Computed values

At the DFT-r2SCAN level, TiNb5Sb2 (P-4m2) (remark: metallic, and in good metals electrons carry most of the heat) shows a B/G of 2.61, a longitudinal sound velocity of 5.49 km/s, a transverse elastic wave velocity vt of 2.76 km/s, an average speed of sound of 3.10 km/s, a characteristic Debye temperature Θ of 350 K and a κ_min of 0.88 W/m·K.